Simulation summary

At the DFT (PBEsol) level, a (001)-oriented RuCoAl surface (Cmcm, #63) (8.5 Å thick film) shows a net magnetic moment μ of 0.7 Bohr magnetons per atom.